First-principles data

At the PBEsol on r2SCAN+rVV10 geometries level, a shorted parallel-plate capacitor made of (0001)-oriented WZ AlN and (111)-oriented, niobium-terminated NbN electrodes (8 cation planes thick, rock-salt NbN strained to fit the film, abrupt single-domain model) (remark: the same calculation in HSE06 missed its lab check; an electrode reconstructed) shows an electron injection barrier at the electrode from which the polarization points away of 2.33 eV, an electron Schottky barrier height with polarization pointing toward the interface of 1.84 eV, a p-type Schottky barrier with polarisation pointing away from the interface of 1.88 eV and a p-type SBH (polarization into the interface) of 2.37 eV.
At the optB88-vdW//rev-vdW-DF2 level, the reaction 3 IrCl(CO)3(g) + 13/4 Si2H6(g) → Ir3Si5(s) + 3/2 SiCl2(g) + 9 CO(g) + 39/4 H2(g) (remark: this method missed its lab check, putting depositions too far uphill) shows a reaction energy (electronic) of -0.05 eV, a Gibbs free energy change at 200 °C for gaseous reactants and products each at 1 bar of -8.76 eV, a Gibbs free energy change at 300 °C for gaseous reactants and products each at 1 bar of -10.38 eV and a Gibbs free energy change at 400 °C for gaseous reactants and products each at 1 bar of -12.01 eV.
According to LAK + Boltzmann transport with a constant relaxation time, ScRhSi2 (Pnma) (r2SCAN structure, axes b < a < c) (remark: the same calculation in r2SCAN missed its lab check on Hall coefficients for a constant mean free path; may not be converged; so anisotropic that a polycrystal's value can lie far from the mean) has an ordinary low-field Hall coefficient RH for B ∥ a at 295 K (negative for electrons) of -0.578 ×10⁻¹⁰ m³/C, an ordinary low-field Hall coefficient RH for B ∥ b at 295 K (negative for electrons) of -4.00 ×10⁻¹⁰ m³/C, a weak-field ordinary Hall constant at 295 K for a c-axis field (positive if hole-like) of 15.0 ×10⁻¹⁰ m³/C and a low-field ordinary Hall constant at 295 K, averaged over field directions (positive if hole-like) of 3.46 ×10⁻¹⁰ m³/C.
According to RPBE on r2SCAN geometries, Al at an Ti site in a-TiSi (mean over sites) (remark: not checked against measurements; a learned potential made the glass; some hops differ from the host atom's; sites were chosen for an easy hop of the host's atom) has a binding energy with an adjacent titanium vacancy, positive when binding is favorable of -0.08 eV.
At the DFT-PBEsol level, the band of the wag of BH2 bonded to two Ge (one mode per cell) at the reacting site after the step BH3(g) → BH2* + H* (at the two atoms of one dimer (bare Ge and bare Ge)) on clean Si(001)-2×1 (2.4 nm² cell) (remark: the product may have lower forms) shows a harmonic vibrational wavenumber ν̃ of 717 1/cm.
At the hybrid DFT (HSE06) level, YAuSi (P63/mmc) (r2SCAN structure) shows a Fermi velocity averaged over the Fermi surface of 6.15 ×10⁵ m/s.
According to HSE06 on r2SCAN geometries, a Ga atom (bonded to 4 O; 3.61 Å from the defect) at interstitial H (charge -1; as H on metal; nearest metals In at 1.8 Å, In at 2.2 Å, Zn at 2.4 Å, In at 2.5 Å and In at 3.1 Å) in amorphous In-Ga-Zn oxide (In:Ga:Zn = 4:2:3) (remark: such values missed their lab check; a learned potential made the glass; usually not the lowest form at this charge) has a ⁷¹Ga quadrupole coupling C_Q (eQV_zz/h) of 16.0 MHz.
At the DFT (r2SCAN) level, an O atom (bonded to 2 In and 1 Ga; 3.92 Å from the defect) at an O vacancy (charge +2; the missing O was bonded to 4 In; nearest metals In at 2.2 Å, In at 2.5 Å, In at 2.6 Å, In at 2.6 Å and In at 3.7 Å) in amorphous In-Ga-Zn-O (In:Ga:Zn = 10:1:1) (remark: such values missed their lab check; a learned potential made the glass) shows a ¹⁷O quadrupole coupling constant (C_Q) of 2.61 MHz and an asymmetry ηQ of the quadrupole coupling tensor of 0.40.
According to DFT-PBEsol, polar orthorhombic (Pca21) HfO2 with Zr on 75% of the cation sites, with the dopants filling adjacent cation planes in turn, normal to the polar phase's c axis (stress-free, Zr24Hf8O64 cell, single domain, axis 1 the long one and 3 along the polarization as counted from fluorite) (remark: not checked against measurements) has a piezoelectric tensor element e33 of -1.49 C m⁻², a piezoelectric tensor element e31 of -1.55 C m⁻², a piezoelectric tensor element e32 of -1.68 C m⁻², a piezoelectric tensor element e15 of -0.25 C m⁻² and a piezoelectric tensor element e24 of 0.76 C m⁻².
At the hybrid DFT (HSE06) level, interstitial H in the near-interface region of the Al2O3/GaN(0001) system (1.3 Å into the GaN from interface 1, the Ga face, (0001), of GaN against Al2O3, bonded to 1 N at charge +1, bonded to 1 Ga at charge -1, Fermi level at the VBM of GaN, against H2 molecules) (remark: one site in one model; not checked against measurements) shows a formation energy for a defect charge of +1 of -0.90 eV.
At the scalar-relativistic r2SCAN level, a two-atom system of uncharged Lu and Pt in free space (lowest electronic state found, the interaction energy over the bare nuclei's repulsion) (remark: not checked against measurements; lacks spin-orbit coupling, which matters here) shows a φ(r = 1.8 Å) of -9.3e-06 and a φ(r = 2 Å) of -0.000109.
At the DFT (r2SCAN) level, a Re dopant on a Co site (Re_Co) in CoSi (P213) (remark: it's magnetic in only some functionals) shows a ΔV_rel, 216-site supercell of 9.3 Å3, a d_min(defect–Si) of 2.34 Å, an off-center displacement of the Re defect atom of 0.06 Å and a QTAIM charge of the Re defect atom of -1.16 e.
According to optB88-vdW//r2SCAN+rVV10, bis(diethylamino)silane adsorbed on a full inhibitor layer of aniline (bound by aniline → C6H6N* + ½ H2; 2.6 per nm²) on bare molybdenum(110) (1.54 nm² cell) (remark: not checked against measurements) has an energy of molecular adsorption, with negative values meaning bound of -0.92 eV.
According to RPBE on rescaled r2SCAN geometries, F trapped at a vacancy of Al in Ru2Al3 (I4/mmm) (the lowest of the inequivalent Al sites, F next to 4 Al and 1 Ru) (remark: not checked against measurements) has an interstitial F–vacancy binding energy without zero-point correction (positive = attractive) of 1.65 eV and an Eb(F–vacancy) for interstitial F (positive = bound, incl. r²SCAN ZPE) of 1.67 eV.
According to ωB97M-V/C-PCM//B3LYP-D4, the aqueous reaction NH2OH + W(O)2(OH)(OW(O)2(OH)) → W(O)2(OH)(ONH2) + W(O)2(OH)2 (undissociated molecules at 1 mol/L in pure water, no explicit solvent) (remark: checked against only a few measurements) has a reaction Gibbs energy ΔrG at 25 °C of -31.9 kJ mol⁻¹.
According to optB88-vdW//r2SCAN+rVV10, the reaction Ru(EtCp)2 → C14H17Ru* + H* (by C-H scission, and then H2O leaves to the gas; Ru(EtCp)2 = bis(ethylcyclopentadienyl)ruthenium) at a full inhibitor layer of acetylacetone (enol) (bound by Hacac + OH* → C5H7O2* + H2O; 2.8 per nm²), less one molecule per cell, on wurtzite CoO(0001) with 5.7 bridging OH per nm² (a model of cobalt's native oxide) (1.40 nm² cell) (remark: not checked against measurements; this method nearly closes the oxide's gap) has an energy of the adsorbed products relative to the separated reactants of 0.06 eV and a reaction energy from the separated reactants to the separated products of 0.81 eV.